DFT results

AM05+U+SOC run on neptunium trichloride (NpCl3) in P6_3/m finished: net spin moment = 0.91 μB/atom
LDA run on C10H8Cl2CuI2N2 in P-1, +1.5% uniaxial strain along [100] finished: net spin moment = 0.04 μB/atom
r2SCAN-L run on Mn6Bi2P in P-62m, spins alternating (0001) planes finished: net spin moment = 0.39 μB/atom
PBEsol run on Fe4Co3Mn in I4/mmm finished: net spin moment = 2.15 μB/atom
LDA run on Ge4RuCo4Ni in P4/mmm (remark: doubtful) finished: net spin moment = 0.10 μB/atom
GAM run on NbV4Co in F-43m finished: net spin moment = 0.37 μB/atom
PBEsol run on FeCoPt in P6_3/mmc, at 4.5 GPa finished: net spin moment = 1.61 μB/atom
PBEsol run on Fe2TeS6 in P4_2/mnm, at 15 GPa finished: net spin moment = 0.26 μB/atom
HSE06 run on BaMnCO3F2 in P63/m, spins ferromagnetic finished: net spin moment = 0.62 μB/atom
HSE06 run on FeCo3Ni3 in Cm finished: net spin moment = 1.61 μB/atom
vdW-DF-cx run on α-iron(III) oxide in R-3c, at 2.5 GPa (remark: doubtful: the result may owe much to the strain of another method's geometry) finished: net spin moment = 0.40 μB/atom; vs expt.: Fe2O3 (α (hematite), R-3c) at ambient pressure: saturation moment per atom 0.002 μB (in a saturating field, along perpendicular to [111], weak ferromagnetic moment of canted antiferromagnet)
AM05+U run on MnAs2O6 in P-31m, spins parallel finished: net spin moment = 0.56 μB/atom